{"formula": "one Pt adatom on free-standing graphene with an isolated C vacancy at a biaxial tensile strain of 4%", "xc": "r2SCAN+rVV10", "remark": "this method missed its lab check", "E_sheet + E_free atom − E_sheet+atom at the most stable site [eV]": 8.43, "E_TS − E_free atom for penetration through the sheet [eV]": -6.98, "energy of the Pt atom at its global minimum site, bulk Pt as reference [eV]": -2.32, "ΔE_TS for passing through the sheet (ref. bulk Pt) [eV]": -0.87, "ΔE at the most stable site, relative to an adatom on the defect-free sheet [eV]": -6.36, "transition-state energy of through-layer migration, adatom on the pristine layer as reference [eV]": -4.91}
{"formula": "amorphous In-Ga-O with In:Ga = 3:1", "case": "metal with a share of the trapped electrons at an O vacancy holding one H (charge -1; with two electrons trapped on metals)", "xc": "LAK ΔSCF on r2SCAN geometries", "remark": "not checked against measurements; a learned potential made the glass; most sites may ionize in a larger cell; most sites are probably less stable than at charge +1", "intersite spread in the chemical shift of the Ga 2p photoelectron binding energy (1σ, restricted to the 6 sites where that atom is Ga) [eV]": 0.29}
{"formula": "c-BP", "case": "substitutional yttrium impurity at the boron site", "xc": "r2SCAN with HSE06 band edges", "maximum stable charge state [e]": 2, "lower end of the stable charge-state range [e]": 0.00}
{"formula": "hexafluoroacetylacetone (enol) adsorbed on Si(100)-(2×1), with one OH and one H on each dimer, and every OH on the same side of the row", "case": "undissociated, 0.85 molecules/nm²", "xc": "ωB97M-V//r2SCAN+rVV10", "remark": "not checked against measurements; at best metastable, as a reacted form is lower in r2SCAN+rVV10", "adsorption energy (negative if bound) [eV]": -0.68}
{"formula": "Cu", "sg": "Fm-3m", "case": "dissolved Li", "xc": "DFT (r2SCAN)", "remark": "this method missed its lab check on differences between solutes", "equilibrium vacancy-mechanism diffusion activation energy Q, measured from its lowest-energy site [eV]": 1.89}
{"formula": "an isolated pair of neutral Be and Mo atoms", "case": "lowest electronic state found, relative to the separate atoms", "xc": "scalar-relativistic ωB97M-V", "remark": "not checked against measurements", "interaction energy ΔE_int at 1.4 Å [eV]": 6.018, "interaction energy ΔE_int at 1.5 Å [eV]": 4.099, "interaction energy ΔE_int at 1.6 Å [eV]": 2.812, "interaction energy ΔE_int at 1.8 Å [eV]": 1.062, "interaction energy ΔE_int at 2 Å [eV]": 0.151, "interaction energy ΔE_int at 2.2 Å [eV]": -0.413}
{"formula": "gaseous AlH(SiMe3)", "case": "name: hydrido(trimethylsilyl)aluminium", "xc": "binary-encounter-Bethe (BEB) theory on Hartree-Fock orbitals with an ωB97M-V threshold", "remark": "not checked against measurements", "maximum total EI cross section [Å²]": 16.5, "position of the maximum in the electron ionisation cross-section [eV]": 62}
{"formula": "SiOCH, modeled as methylated amorphous SiO2 with 2.8 Si-CH3 and 1.4 OH per nm²", "case": "reaction O-H* + RuCp2 → O-Ru(C5H5)* + CpH (RuCp2 = bis(cyclopentadienyl)ruthenium), 10 Pa gas pressure, 1.45 nm² cell", "xc": "transition-state theory on HSE06-D3(BJ)//r2SCAN+rVV10", "remark": "not checked against measurements; one patch of a glass that a learned potential made; the slab may have a lower form", "Arrhenius activation energy for product desorption into the gas phase at 250 °C [eV]": 1.32, "log10 of the desorption rate constant of the gaseous product in s⁻¹ at 250 °C": 5.9}
{"formula": "low-density amorphous structure of InGaZnO4 at 5.24 grams per cubic centimetre", "case": "O atom (bonded to 2 Ga and 1 Zn; to 1 In, 2 Ga and 1 Zn without the defect; 3.11 Å from the defect) at an O vacancy holding one H (charge -1; as H on metal; the missing O was bonded to 2 In and 1 Zn; nearest metals In at 1.6 Å, In at 1.8 Å, Zn at 2.2 Å, Zn at 2.6 Å and In at 3.4 Å)", "xc": "DFT (r2SCAN)", "remark": "not checked against measurements; a learned potential made the glass; metals trap two of the electrons, and in HSE06 such forms are almost never as stable as charge +1; without the cell's charged background, about 0.2 eV higher per unit of positive charge; with the core hole its sign may differ", "initial-state O 1s core-level binding energy shift relative to the O average in the defect-free film [eV]": -0.06, "initial-state contribution to the O 1s binding energy shift, referenced to the same atom with no defect present [eV]": 0.14}
{"formula": "gas-phase reaction C6H5NH2 + cyclo[CH2SiH2CH2SiH2] → C6H5NHSiH2CH2SiH2CH3", "case": "second reactant: a molecular model of a carbosilane ring of two Si; surface modeled: a low-k organosilicate", "xc": "ωB97X-D3(BJ)", "hydrogen–nitrogen distance across the broken bond in the product [angstrom]": 4.53, "MBO(H···N) for the cleaved bond in the product": 0.00, "new H–C bond length in the product [angstrom]": 1.10, "Mayer bond index for the H-C bond formed in the product": 0.94, "new Si–N bond length in the product [angstrom]": 1.74, "Mayer bond index for the Si-N bond formed in the product": 1.05}
{"formula": "clean (111) surface of iridium", "case": "C atom (in C4MoO4; bonded to O and Mo; one of 3 alike) of reacted Mo(CO)6 (split into C4MoO4 (on Ir) and 2 × CO (on Ir)), at a coverage of 0.98/nm²", "xc": "RPBE ΔSCF on r2SCAN+rVV10 geometries", "remark": "its lab check passed, but had no case like this; other products may be lower", "binding energy of the C 1s photoemission line (zero at the Fermi level, calibrated using one measured line) [eV]": 285.41}
{"formula": "adsorbed layer of CH2CHCH2 on Si-terminated MnP-type RhSi(011), indexed with b < a < c", "case": "1.58 nm² of surface per periodic cell", "xc": "optB88-vdW//rev-vdW-DF2", "remark": "not checked against measurements; lies above a mixture of thinner and denser layers in rev-vdW-DF2", "average formation energy per adsorbed species at 6.9 per square nanometre, relative to CH4 and H2 in the gas phase [eV]": 2.88}